{"compound": "a-InZnO (In:Zn = 1:1)", "system": "Zn atom (bonded to 4 O at 1.94 to 2.10 Å), non-defective cell, melt-quench realization 3", "method": "r2SCAN", "remark": "such values missed their lab check; a learned potential made the glass; the sign means little, as η is near 1", "quadrupole coupling C_Q of ⁶⁷Zn [MHz]": 24.0, "field-gradient asymmetry η": 0.94}
{"compound": "atomic S adsorbed on bare Co(0001)", "system": "coverage 1.19 per nm²", "method": "vdW-DF2", "remark": "the same calculation in r2SCAN+rVV10 missed its lab check", "adsorption energy (negative if bound) [eV]": -4.34}
{"compound": "inward hopping of O at the Cu (111) facet", "system": "O at 2.0 at./nm², from its strongest binding site on the surface to its strongest within 2.15 Å below it", "method": "BEEF-vdW + harmonic transition-state theory on rescaled rev-vdW-DF2 geometries and vibrations", "log10 of the rate constant in s⁻¹ (200 °C)": -1.4, "log10 of the rate constant in s⁻¹ (300 °C)": 1.1, "log10 of the rate constant in s⁻¹ (400 °C)": 2.8}
{"compound": "amorphous WO3 slab with a surface OH density of 4.1 per nm², modeling the native oxide on tungsten", "system": "reaction O-H* + MoCl5 → O-MoCl4* + HCl, 1.46 nm² supercell, gas pressure 10 Pa", "method": "transition-state theory on HSE06-D3(BJ)//r2SCAN+rVV10", "remark": "r2SCAN+rVV10 missed its lab check on sticking probabilities; a lower path may exist; one patch of a glass that a learned potential made", "Arrhenius activation energy of the reaction from the adsorbed state (250 °C) [eV]": 1.18, "log10 of the rate constant of the reaction from the adsorbed state in s⁻¹ (250 °C)": 2.4, "log10 of the reverse rate constant in s⁻¹ (250 °C)": 11.9, "log10 of the reaction probability per collision (250 °C)": -3.0}
{"compound": "gaseous Nb(OEt)4", "system": "name: tetraethoxoniobium", "method": "binary-encounter-Bethe (BEB) theory on Hartree-Fock orbitals with an ωB97M-V threshold", "remark": "not checked against measurements; Hartree-Fock's electronic state may differ from DFT's", "total electron-impact ionization cross section at 50 eV [Å²]": 28.1, "total electron-impact ionization cross section at 70 eV [Å²]": 30.7, "total electron-impact ionization cross section at 100 eV [Å²]": 30.7, "total electron-impact ionization cross section at 200 eV [Å²]": 25.2, "total electron-impact ionization cross section at 500 eV [Å²]": 15.2, "total electron-impact ionization cross section at 1000 eV [Å²]": 9.31}
{"compound": "cubic boron monoarsenide", "system": "complex formed by a B-site vacancy and H at an interstitial site (V_B–H_i), ground-state configuration in each charge state", "method": "HSEsol", "remark": "not checked against measurements", "transition level above valence band (-1/-2) [eV]": 1.10, "pressure coefficient of the transition level's height above the valence band (-1/-2) [meV/GPa]": 8, "pressure coefficient of the transition level's depth below the conduction band (-1/-2) [meV/GPa]": -14}
{"compound": "diamond cubic elemental silicon", "space_group": "Fd-3m", "system": "complex formed by a B substitutional and an In substitutional (B_Si–In_Si), spin state with total moment 1 μB for defect charge -1 and 0 μB for defect charge -2", "method": "DD-r2SCAN", "remark": "the pair isn't bound at some charges; from an extrapolated curve; such barriers missed their lab check, and real ones can be far lower", "classical capture barrier from the configuration-coordinate curves (hole capture at charge -2) [eV]": 0.88}
{"compound": "a free-standing (001) film of 6 cation layers cut from θ (C2/m) Al2O3", "system": "indexed on a 11.8 × 2.9 × 5.6 Å cell, 2×1 cell, with 5 H2O taken up on each face per 34 Å² cell", "method": "one-shot HSE06 on r2SCAN+rVV10 orbitals and geometries", "remark": "not checked against measurements; some molecules are loosely bound and turn easily; sensitive to the arrangement of H; the k-mesh can miss a band edge", "electron affinity (from the bulk band edge, mean of both faces) [eV]": 0.70}
{"compound": "hydroxylated (101) surface of α-cristobalite SiO2, 4.9 OH nm⁻², all single silanols", "system": "reaction O-AlEt2* + H2O → O-AlEt(OH)* + C2H6 (co-reactant's ligand exchange; following O-H* + AlEt3 → O-AlEt2* + C2H6; the grafted Al is bonded to one O and one OH of the surface), A = 1.63 nm² per surface cell", "method": "RPBE//r2SCAN+rVV10", "remark": "not checked against measurements", "adsorption energy before reaction (negative if bound) [eV]": -0.63, "reaction energy (from the separated reactants to the separated products) [eV]": -1.31, "reaction energy (from the separated reactants to the separated products, at the best site found) [eV]": -2.00, "reaction energy (from the separated reactants to the adsorbed products, before desorption) [eV]": -1.17, "desorption energy of the gaseous product [eV]": -0.14}
{"compound": "elementary step CHCHCHCHCHC* + O* → CCHCHCHCHC* + OH* on Rh(111)", "method": "harmonic transition-state theory on r2SCAN+rVV10//rev-vdW-DF2", "remark": "the same calculation in rev-vdW-DF2 missed its lab check on barriers; the slab's lower magnetic state isn't used", "log10 of the forward rate constant in s⁻¹ (200 °C, per site at unit coverages)": -0.7, "log10 of the forward rate constant in s⁻¹ (300 °C, per site at unit coverages)": 1.7, "log10 of the forward rate constant in s⁻¹ (400 °C, per site at unit coverages)": 3.5, "log10 of the backward rate constant in s⁻¹ (300 °C, per site at unit coverages)": 1.8}
{"compound": "reaction Ni(CH2CHCH2)(Cp)* → Ni(CH2CHCH)(Cp)* + H* on Ni-terminated δ-Ni2Si(100) (axes b < a < c)", "method": "RPBE//rev-vdW-DF2", "activation barrier from the adsorbed reactant [eV]": 0.53, "energy of the transition state relative to the gas-phase reactant [eV]": -0.76}
{"compound": "the aqueous cleavage of the Si-N bond of SiH-NH at a corner of the cage Si4(NH)6, whose other corners bear H (a cluster model of silicon nitride) by HF with H3O⁺", "system": "3 further explicit waters, etchant at 1 mol/L, its parts already together, associative path", "method": "ωB97M-V/SMD//B3LYP-D4", "remark": "this method missed its lab check; in ωB97M-V/SMD it lies below a neighboring minimum, so is no barrier from that side", "Gibbs energy of the first transition state relative to the separated reactants (Si-F forms and 3 H transfers, 25 °C) [kJ/mol]": -23.4, "Gibbs energy of the second transition state relative to the separated reactants (Si-N breaks, 25 °C) [kJ/mol]": -92.5}
{"compound": "loss of F⁺ from gas-phase GeF(NH2)3⁺ leaving neutral Ge(NH2)3", "method": "ωB97M-V//ωB97X-D3(BJ)", "remark": "not checked against measurements", "dissociation energy at 0 K [eV]": 13.85}
{"compound": "zinc-blende SiGe", "space_group": "F-43m", "system": "Hg on Si's site, an ordered alloy, charge -2, atom: Si with 4 Ge at 2.37 to 2.41 Å, 3.9 Å from the defect", "method": "PBEsol ΔSCF on r2SCAN geometries", "remark": "such values missed their lab check; one k-point can split like atoms by about 0.3 eV; the frozen core may make Si's shifts 10 to 20% too large", "core-level Si 2p binding-energy shift (relative to the perfect crystal) [eV]": -0.55}
{"compound": "gas-phase reaction Se(OiPr)2 → SeH(OiPr) + Me2CO", "method": "transition-state theory on ωB97M-V//PBE0-D3(BJ)", "remark": "not checked against measurements", "log10 of the high-pressure rate constant in s⁻¹ (200 °C)": -12.2, "log10 of the high-pressure rate constant in s⁻¹ (300 °C)": -7.7, "log10 of the high-pressure rate constant in s⁻¹ (400 °C)": -4.5}
{"compound": "amorphous Si3N4 with 4.3 NH2 and 4.3 NH per nm²", "system": "reaction MoO2Br2 → MoO2Br2* (in which the surface's Si-N bond parts), 1.16 nm² cell, gas at 10 Pa", "method": "transition-state theory on HSE06-D3(BJ)//r2SCAN+rVV10", "remark": "r2SCAN+rVV10 missed its lab check on sticking probabilities; its edge-sharing tetrahedra may be unusually reactive; one patch of a glass that a learned potential made; the slab has a lower form; with estimated vibrations", "log10 of the rate constant of the reaction from the adsorbed state in s⁻¹ (250 °C)": 1.2}